{"formula": "monoclinic HfZrTi2Si2Ge2", "sg": "Pm, monoclinic", "case": "(2,2) superlattice", "xc": "DFT-PBE", "formation energy [eV per atom]": -0.73}
{"formula": "CoPt2Cu3", "sg": "P3m1", "xc": "WC", "remark": "doubtful: it includes the strain energy of another functional's geometry", "formation energy [eV per atom]": -0.02}
{"formula": "rhombohedral NbMo3", "sg": "R-3m, rhombohedral", "xc": "PET-OMat-S (machine-learned potential)", "formation energy [eV per atom]": -0.06}
{"formula": "hexagonal PdPtAu2", "sg": "P-6m2, hexagonal", "case": "(2,2) superlattice", "xc": "PET-OMat-S (machine-learned potential)", "formation energy [eV per atom]": -0.01}
{"formula": "In2GaP3", "sg": "P3m1", "xc": "DFT-PBEsol", "formation energy [eV per atom]": -0.24}
{"formula": "RuCoNi", "sg": "P3m1", "xc": "MACE-MPA-0 (machine-learned potential)", "formation energy [eV per atom]": 0.16}
{"formula": "tetragonal BaSrZr2O6", "sg": "P4/mmm, tetragonal", "xc": "DFT-r2SCAN", "remark": "doubtful: it includes the strain energy of another functional's geometry", "formation energy [eV per atom]": -3.61}
{"formula": "orthorhombic Zn2SeS", "sg": "Pmn21, orthorhombic", "xc": "optB88-vdW", "formation energy [eV per atom]": -0.78}
{"formula": "CdI2", "case": "2D sheet", "xc": "MACE-MPA-0+D3(BJ) (machine-learned potential)", "formation energy [eV per atom]": -0.84}
{"formula": "tetragonal ScInN2", "sg": "I41/amd, tetragonal", "xc": "DFT-PBEsol", "formation energy [eV per atom]": -0.92}
{"formula": "hexagonal LiCdB2", "sg": "P-6m2, hexagonal", "case": "(3,3) superlattice", "xc": "PET-OMat-S (machine-learned potential)", "formation energy [eV per atom]": 0.21}
{"formula": "orthorhombic MgCdZn2S3Te", "sg": "Pmm2, orthorhombic", "case": "(1,1) superlattice", "xc": "DFT-PBE", "formation energy [eV per atom]": -0.80}
{"formula": "trigonal AlGaSb2", "sg": "P3m1, trigonal", "xc": "DFT-PBEsol", "formation energy [eV per atom]": -0.11}
{"formula": "monoclinic Fe2CoNiB4", "sg": "Pm, monoclinic", "case": "(2,2) superlattice", "xc": "MACE-MPA-0 (machine-learned potential)", "formation energy [eV per atom]": -0.33}
{"formula": "W4GeSi7", "sg": "Imm2", "xc": "SevenNet-l3i5 (machine-learned potential)", "formation energy [eV per atom]": -0.30}
{"formula": "orthorhombic MnPtSe2", "sg": "Pmma, orthorhombic", "xc": "DFT-r2SCAN", "remark": "doubtful: it includes the strain energy of another functional's geometry", "formation energy [eV per atom]": -0.28}
{"formula": "WSTe", "case": "2D sheet", "xc": "DFT-PBE", "remark": "doubtful: it includes the strain energy of another functional's geometry", "formation energy [eV per atom]": -0.34}
{"formula": "hexagonal TaSiC2", "sg": "P63mc, hexagonal", "xc": "PET-MAD-S 1.6 (machine-learned potential)", "formation energy [eV per atom]": -0.04}
{"formula": "antiperovskite ZnCCo3", "xc": "SevenNet-0 (machine-learned potential)", "formation energy [eV per atom]": -0.06}
{"formula": "ZnSnSbAs", "sg": "I212121", "case": "1 + 1 superlattice", "xc": "PET-MAD-S 1.6 (machine-learned potential)", "formation energy [eV per atom]": -0.16}
{"formula": "In3GaTe2SeS", "sg": "P3m1", "case": "3 + 3 superlattice", "xc": "MACE-MPA-0+D3(BJ) (machine-learned potential)", "formation energy [eV per atom]": -0.38}
{"formula": "tetragonal Al2SbBi", "sg": "P-4m2, tetragonal", "xc": "DFT-PBEsol", "formation energy [eV per atom]": 0.00}
{"formula": "HfTe2", "case": "2D sheet", "xc": "DFT (LDA)", "remark": "doubtful: it includes the strain energy of another functional's geometry", "formation energy [eV per atom]": -0.73}
{"formula": "CdCl2", "case": "sheet", "xc": "MS2", "remark": "doubtful: it includes the strain energy of another functional's geometry", "formation energy [eV per atom]": -1.17}
{"formula": "tetragonal Ba2Sb", "sg": "I4/mmm, tetragonal", "xc": "SCAN", "remark": "doubtful: it includes the strain energy of another functional's geometry", "formation energy [eV per atom]": -0.98}
{"formula": "tetragonal YNbO4", "sg": "I-4m2, tetragonal", "xc": "DFT-PBEsol", "remark": "doubtful: it includes the strain energy of another functional's geometry", "formation energy [eV per atom]": -3.11}
{"formula": "VTe2", "case": "2D sheet", "xc": "MACE-MPA-0 (machine-learned potential)", "remark": "doubtful: it includes the strain energy of another functional's geometry", "formation energy [eV per atom]": -0.34}
{"formula": "orthorhombic Sr2Ca2As2O", "sg": "Cmm2, orthorhombic", "case": "(2,2) superlattice", "xc": "MACE-MPA-0+D3(BJ) (machine-learned potential)", "formation energy [eV per atom]": -1.76}
{"formula": "tetragonal TaNbO4F2", "sg": "P4/mmm, tetragonal", "case": "(1,1) superlattice", "xc": "SevenNet-l3i5 (machine-learned potential)", "formation energy [eV per atom]": -2.76}
{"formula": "trigonal TiSnS2Te2", "sg": "P3m1, trigonal", "xc": "DFT (LDA)", "remark": "doubtful: it includes the strain energy of another functional's geometry", "formation energy [eV per atom]": -0.72}
{"formula": "Pd2NiPtGe4", "sg": "Pm", "case": "1 + 1 superlattice", "xc": "WC", "remark": "doubtful: it includes the strain energy of another functional's geometry", "formation energy [eV per atom]": -0.47}
{"formula": "monoclinic HfZrTi2N2", "sg": "P21, monoclinic", "case": "(2,2) superlattice", "xc": "vdW-DF-cx", "formation energy [eV per atom]": -1.55}